DFT results

When the reaction BH2* → BH* + H* (decomposition of an adsorbed fragment; the group's H moves to a surface Ge atom that is three or more bonds from its site, and its B atom bonds to a surface Ge atom that is bonded to its site) at the two atoms of one dimer (Ge-BH2 and Ge-H) on otherwise clean 1 ML Ge/Si(001)-(2×1) (2.36 nm² cell) is calculated with r2SCAN+rVV10 (remark: the surface rearranged as it relaxed), the d_H-Ge (new bond, final state) is 1.54 Å and the d_B-Ge (new bond, final state) is 2.03 Å.